gas-phase conversion of GeCl₄ to GeCl₃PH₂ via protonolysis by PH₃ with release of HCl
functional: ωB97X-D3(BJ)
Ge-P bond length in the first product (bond formed by the reaction): 2.28 Å
Mayer bond order (MBO) of the newly formed Ge–P bond in the first product: 1.02
net atomic charge of Ge in the first product by Hirshfeld partitioning: 0.35 e
newly formed H–Cl bond distance in product 2: 1.28 Å
Mayer bond order (MBO) of the newly formed H–Cl bond in the second product: 0.99